Computed values

Formula; Symmetry; Method; Distance between the nearest yttrium and phosphorus atoms [Å]; Distance between the nearest yttrium and germanium atoms [Å]; Distance between the nearest yttrium and selenium atoms [Å]
Y4GePSe2; P2/m; r²SCAN; 2.82; 2.83; 2.96